Computed values

Formula  Space group  Theory  Result
lacunar spinel AlMo4S8  #216  DFT (PBE)  magnetization M 0.08 μB/atom
KIOF4  P21/m  G0W0 with spin-orbit coupling  computed energy gap 8.85 eV
TiMn2Ge2  I4/mmm  DFT (PBE)  magnetization M 0.87 μB/atom
Bi5Cu4S10  #12  r2SCAN meta-GGA  magnetization M 0.00 μB/atom
Cr3NiO6  #1  r2SCAN+U  average volume per atom 9.6 A^3/atom
RbLi5Sb2  R-3m  r2SCAN meta-GGA  average volume per atom 23.2 A^3/atom
Co3Fe2Y  #191  r2SCAN meta-GGA  mass density 7.38 g/cm^3; energy above the convex hull of competing phases 38 meV atom⁻¹; E_coh 4.74 eV per atom; total density of states (TDOS) at E_F 0.46 per eV per atom
BrCr2SeTe  #62  r2SCAN meta-GGA  mass density 5.30 g/cm^3; energy above the convex hull of competing phases 41 meV atom⁻¹; E_coh 3.33 eV per atom